Calculated properties

Crystal; Symmetry; Case; expt.; Functional; Remark; Result
Fr2AsOF5; I4mm; -1.6% uniaxial strain along [110]; -; LDA; -; harmonic average of the effective mass of holes over crystal directions 1.989 mₑ
Sr2OTe; P4/nmm; at 2 GPa; -; MGGAC; -; effective mass of electrons 0.36 mₑ
Cs2TiWN4; I-4; -; -; PBEsol; -; effective mass of electrons 0.43 mₑ
TeP2O6F2; P-3; -; -; HSE06+D3; -; cell volume per atom 14.6 Å^3/atom
KNbO3; Pm-3m; +2% uniaxial strain along [001]; unstrained KNbO3 (cubic perovskite, Pm-3m): density 4.634 g/cm³ (calculated from crystal structure); HSE06; -; "density ρ 4.678 g/cm3; mean nearest-neighbour distance 2.157 Å; shortest K nearest-neighbour distance 2.805 Å; longest K bond length in the first coordination shell 2.838 Å; mean strain normal to the load axis -0.323 %"
ordered Fe6GaSi0.5Ge0.5; I4/mmm; spins ferromagnetic; -; PBEsol; -; "electronic density of states near the Fermi level (within about 0.4 eV) 0.940 states/eV per atom; spin polarisation in the vicinity of the Fermi level -10.22 %; maximum local spin moment 2.494 μ_B"
ordered Cd0.125Hg0.375Mg0.5S0.25Se0.75; Cm; +1% uniaxial strain along [010]; -; PBEsol; doubtful: the gap is so narrow that the bands may be inverted; effective mass of electrons 0.06 mₑ
HfWN2; P-6; -1.6% biaxial strain in the (10-10) plane; -; sX-LDA; -; electronic density of states near the Fermi level (within about 0.4 eV) 0.123 states/eV per atom
MgCoAu2B; P4/mmm; -; -; r²SCAN; -; "density ρ 10.96 g/cm3; mean nearest-neighbour distance 2.240 Å; lattice parameter a 4.332 Å; cell parameter along the c axis 3.939 Å; ⟨d⟩ from the Au site to its 2 NNs 2.166 Å"
W2Ta3Ni; P4/mmm; +6.75% shear strain between [001] and [100]; -; MN15-L; -; electronic density of states near the Fermi level (within about 0.2 eV) 0.886 states/eV per atom
SrPb5Te6; C2/m; +3% biaxial strain in the (001) plane; -; MS1; -; calculated band gap 0.94 eV
YGe2; P6/mmm; -; -; PBEsol; -; cell volume per atom 21.0 Å^3/atom
ordered Hg0.4Cd0.6Se0.8Te0.2; Imm2; +2% biaxial strain in the (100) plane; -; r²SCAN; -; "lattice parameter a 4.342 Å; unit-cell parameter b 4.517 Å; cell parameter along the c axis 31.62 Å; density ρ 6.329 g/cm3; mean nearest-neighbour distance 2.707 Å; shortest Cd nearest-neighbour distance 2.682 Å"
ordered Cs0.5Rb0.5CdSb0.5As0.5; P1; -; -; HSE06; -; "density ρ 5.241 g/cm3; mean nearest-neighbour distance 3.111 Å; lattice parameter a 9.584 Å; unit-cell parameter b 9.585 Å; cell parameter along the c axis 10.04 Å"
SrNbPO2; P4/mmm; -; -; MS-PBEl; -; electronic density of states near the Fermi level (within about 0.2 eV) 0.086 states/eV per atom
Ca3Sc4O9; R3; -; -; PBEsol; -; "density ρ 3.601 g/cm3; mean nearest-neighbour distance 2.101 Å; lattice parameter a 5.506 Å; cell parameter along the c axis 23.40 Å; mean distance between the Ca site and its first-shell neighbors 2.378 Å"
Hg2ZnSTe2; I-4m2; -; -; r²SCAN; -; cell volume per atom 29.9 Å^3/atom
C7H4Br2O; P21/m; -; -; r2SCAN+D3(BJ); -; harmonic average of the effective mass of holes over crystal directions 1.281 mₑ
La4SnPTe2; P2/m; -; -; AM05+U; -; electronic density of states near the Fermi level (within about 0.2 eV) 0.380 states/eV per atom
TiFeAs; P-62m; -; -; r²SCAN; doubtful: a missing or small moment may come from starting with too little spin, or none; electronic density of states near the Fermi level (within about 0.2 eV) 0.743 states/eV per atom
Ba2PrRuO6; P4/mmm; +3% uniaxial strain along [100]; -; PBEsol; doubtful: the run may have ended in a false, metastable or unconverged electronic or spin state; "cell parameter along the c axis 4.157 Å; density ρ 6.955 g/cm3; mean nearest-neighbour distance 2.202 Å; shortest Ru nearest-neighbour distance 1.998 Å; longest Ru bond length in the first coordination shell 2.079 Å; mean strain normal to the load axis -1.125 %"
SnZnSe2; -; 2D sheet; -; PBEsol; doubtful; electron affinity χ 4.02 eV
CoCuAl; I4mm; -; -; PBEsol; -; "electronic density of states near the Fermi level (within about 0.2 eV) 0.513 states/eV per atom; Fermi-surface average of v_F 3.676 10⁵ m/s"
Mn2Fe9Co; P-6m2; -; -; MEAM (force field); -; frequency of the lowest Γ-point optical mode (negative values denote imaginary frequencies) 28.18 1/cm
beta-FeSi2; -; +1.5% biaxial strain in the (100) plane; unstrained FeSi2 (Cmce): band gap 0.88 eV (thermal gap extrapolated to 0 K, intrinsic resistivity); PBEsol; -; calculated band gap 0.70 eV
LiTi2C; R-3m; -; -; MS0; doubtful: it includes the strain energy of another functional's geometry; heat of formation -0.35 eV per atom
ReRuFeAl; F-43m; -; -; MACE-MPA-0 (machine-learned potential); -; frequency of the lowest Γ-point optical mode (negative values denote imaginary frequencies) 116.4 1/cm
Cu2MnSiSSe3; Cm; -; -; LDA; -; maximum local spin moment 4.039 μ_B
Sc5As4Te; Immm; -; -; PET-OMat-S (machine-learned potential); -; heat of formation -1.34 eV per atom
TlPbI3; Cmcm; -; -; LDA; doubtful: it includes the strain energy of another functional's geometry; heat of formation -0.86 eV per atom
Ba3SrTaNbO9; P3m1; +2% biaxial strain in the (0001) plane; -; MACE-MPA-0 (machine-learned potential); -; "elastic strain energy 6.620 meV per atom; mean biaxial stress (tension positive) 3.217 GPa"
Yb2O2S; P-3m1; at 6 GPa; -; HSE06; -; ΔV/V_0 -3.889 %